Calculated properties

TmTl(110) on top of Cs(110) | r2SCAN+rVV10 | work per unit area to separate the interface into two free surfaces 0.621 J/m^2 | minimum interfacial distance 3.61 Å | contact potential difference Φ(TmTl) − Φ(Cs) 1.76 eV
cubic CdSe(110) on top of Ca₂ZnN₂(001) | r2SCAN+rVV10 | work per unit area to separate the interface into two free surfaces 0.623 J/m^2 | minimum interfacial distance 2.26 Å | interface dipole (ID) 2.22 eV
AgAlS₂(101) on top of CaF₂(110), fit 2 | r2SCAN+rVV10 | work per unit area to separate the interface into two free surfaces 0.928 J/m^2 | minimum interfacial distance 1.73 Å | interface dipole (ID) 2.76 eV
NiS(112̄0) on top of Ra(100) | r2SCAN+rVV10 | work per unit area to separate the interface into two free surfaces 2.85 J/m^2 | minimum interfacial distance 2.95 Å
Au(111) on top of YN(100) | r2SCAN+rVV10 (remark: this method failed a lab check: work of separation) | work per unit area to separate the interface into two free surfaces 1.41 J/m^2
SrS(100) on top of PbS(100), fit 2 | r2SCAN+rVV10 | work per unit area to separate the interface into two free surfaces 0.439 J/m^2 | minimum interfacial distance 3.01 Å | interface dipole (ID) -0.579 eV
BAs(111)B on top of hexagonal MoTe₂(0001) | r2SCAN+rVV10 | work per unit area to separate the interface into two free surfaces 0.548 J/m^2 | minimum interfacial distance 3.49 Å
BaO-terminated BaZrO₃(001)–AgMg(110) interface | r2SCAN+rVV10 (remark: this method failed a lab check: a work of adhesion's change between two substrates) | reversible work per unit area to separate the interface into two free surfaces 0.690 J/m^2 | work of adhesion (capped at twice the metal surface energy) 0.689 J/m^2 | wetting angle θ 112 degrees
ScPdSb(110) on top of CuInS₂(110) | r2SCAN+rVV10 | work per unit area to separate the interface into two free surfaces 1.43 J/m^2 | minimum interfacial distance 2.49 Å | interface dipole (ID) -0.622 eV
Pm-3m CsBr(110) on R3m GeTe(11-20) | r2SCAN+rVV10 | work per unit area to separate the interface into two free surfaces 0.343 J/m^2 | minimum interfacial distance 3.27 Å | interface dipole (ID) -1.01 eV
HfSiO₄(110) on top of SrS(100) | r2SCAN+rVV10 | work per unit area to separate the interface into two free surfaces 0.533 J/m^2 | minimum interfacial distance 2.40 Å | interface dipole (ID) 1.28 eV
ZnGeO₃(0001) on top of SnTe(111) | r2SCAN+rVV10 | work per unit area to separate the interface into two free surfaces 0.414 J/m^2 | minimum interfacial distance 2.46 Å | interface dipole (ID) 0.340 eV
TmNiSb(110) on top of Sr₂NI(101̄4) | r2SCAN+rVV10 | work per unit area to separate the interface into two free surfaces 0.851 J/m^2 | minimum interfacial distance 2.21 Å | interface dipole (ID) 1.28 eV
Co₂FeAl(100) on top of cubic La(100) | r2SCAN+rVV10 | work per unit area to separate the interface into two free surfaces 3.49 J/m^2 | minimum interfacial distance 2.25 Å | contact potential difference Φ(Co₂FeAl) − Φ(La) 1.39 eV
GaAs(110) on top of KBiS₂(101̄4) | r2SCAN+rVV10 | work per unit area to separate the interface into two free surfaces 0.543 J/m^2 | minimum interfacial distance 2.34 Å | interface dipole (ID) 1.59 eV
P63mc InN(0001)A on Fm-3m SrF2(111) | r2SCAN+rVV10 | work per unit area to separate the interface into two free surfaces 0.762 J/m^2 | minimum interfacial distance 2.19 Å | interface dipole (ID) 0.935 eV
Ni(100) on top of Te(101̄0) | r2SCAN+rVV10 (remark: this method failed a lab check: work of separation) | work per unit area to separate the interface into two free surfaces 2.46 J/m^2
CsBr(110) on top of CdZnTe₂(112) [zincblende (110)] | r2SCAN+rVV10 | work per unit area to separate the interface into two free surfaces 0.266 J/m^2 | minimum interfacial distance 2.89 Å | interface dipole (ID) -1.55 eV
NbBO₄(100) on top of GaAs(110) | r2SCAN+rVV10 | work per unit area to separate the interface into two free surfaces 1.20 J/m^2 | minimum interfacial distance 1.92 Å | interface dipole (ID) 0.258 eV
Cu₂MgSiSe₄(010) on top of cubic ZnS(111)A | r2SCAN+rVV10 | work per unit area to separate the interface into two free surfaces 0.525 J/m^2 | minimum interfacial distance 2.32 Å | interface dipole (ID) 0.254 eV
CoSi₂(111) on top of CuS(0001) | r2SCAN+rVV10 | work per unit area to separate the interface into two free surfaces 2.06 J/m^2 | minimum interfacial distance 2.47 Å | contact potential difference Φ(CoSi₂) − Φ(CuS) 1.46 eV
CuAl₂(211) on top of Hf₃Te₂(001) | r2SCAN+rVV10 | work per unit area to separate the interface into two free surfaces 0.624 J/m^2 | minimum interfacial distance 2.60 Å | contact potential difference Φ(CuAl₂) − Φ(Hf₃Te₂) 0.183 eV
In(110) on top of NbGa₃(001), fit 3 | r2SCAN+rVV10 | work per unit area to separate the interface into two free surfaces 1.74 J/m^2 | minimum interfacial distance 2.78 Å | contact potential difference Φ(In) − Φ(NbGa₃) -0.294 eV
Na(110) on top of KErS₂(101̄4) | r2SCAN+rVV10 (remark: this method failed a lab check: work of separation) | work per unit area to separate the interface into two free surfaces 0.283 J/m^2
Ta(111) on top of CaGa₂As₂(101̄4) | r2SCAN+rVV10 (remark: this method failed a lab check: work of separation) | work per unit area to separate the interface into two free surfaces 2.59 J/m^2
LaMg(110) on top of HfRu(110) | r2SCAN+rVV10 | work per unit area to separate the interface into two free surfaces 2.76 J/m^2 | minimum interfacial distance 2.63 Å | contact potential difference Φ(LaMg) − Φ(HfRu) -1.10 eV
BiOBr(001) on top of MoSe₂(0001) | r2SCAN+rVV10 | work per unit area to separate the interface into two free surfaces 0.259 J/m^2 | minimum interfacial distance 3.69 Å | interface dipole (ID) -0.0202 eV
TiC(100) on top of CrO₂(110) | r2SCAN+rVV10 | work per unit area to separate the interface into two free surfaces 2.93 J/m^2 | minimum interfacial distance 1.40 Å | contact potential difference Φ(TiC) − Φ(CrO₂) -1.55 eV
SrTiO₃(110) on top of SiGe(110) | r2SCAN+rVV10 | work per unit area to separate the interface into two free surfaces 1.80 J/m^2 | minimum interfacial distance 1.71 Å | interface dipole (ID) -1.23 eV
TiN(100) on top of ZrB₂(101̄1) | r2SCAN+rVV10 | work per unit area to separate the interface into two free surfaces 2.33 J/m^2 | minimum interfacial distance 2.23 Å | contact potential difference Φ(TiN) − Φ(ZrB₂) -1.33 eV
I41/a CaWO4(001) on Fm-3m CaF2(110), fit 3 | r2SCAN+rVV10 | work per unit area to separate the interface into two free surfaces 0.939 J/m^2 | minimum interfacial distance 2.20 Å | interface dipole (ID) 1.58 eV
ScAlN₂(010) [wurtzite (10-10)] on top of Ba₂CaWO₆(112) | r2SCAN+rVV10 | work per unit area to separate the interface into two free surfaces 1.89 J/m^2 | minimum interfacial distance 1.99 Å | interface dipole (ID) -0.0552 eV